{"formula": "[Rh(SO4)(H2O)5]⁺(aq)", "case": "octahedral, singlet, ligand bound by 1 sulfuryl O; ligand, in any protonation state: sulfate", "xc": "B3LYP-D4/C-PCM with no outer waters", "sulfuryl O–Rh bond distance [Å]": 2.011, "shortest Rh–OH2 bond length [Å]": 2.039, "longest Rh–water bond distance [Å]": 2.077}